First-principles data

Within LAK on r2SCAN geometries, an O atom (neighbours Zn at 1.91 Å (which has 4 O), Zn at 1.93 Å (4 O), In at 2.12 Å (5 O); H at 2.28 Å; 2.28 Å from the defect) at interstitial H (charge 0; as H on metal; nearest metals Zn at 1.7 Å, In at 2.4 Å, Ga at 2.5 Å, Ga at 2.6 Å and In at 3.0 Å) in amorphous InGaZnO<sub>4</sub> cooled from the melt at 3 K/ps (remark: a learned potential made the glass; this form is never the stable one in HSE06) is found to have a s-channel spin population in the atom's projector augmented-wave sphere of 0.006 electrons and a p contribution to the atom's net spin in its projector augmented-wave (PAW) sphere of 0.180 electrons.